First-principles data

| Crystal | Space group | Method | ΔEf [eV atom⁻¹] | observed |
|---|---|---|---|---|
| α′-gallium sesquisulfide | Cc | r2SCAN | -0.81 | formation enthalpy -516.3 kJ/mol (298 K) |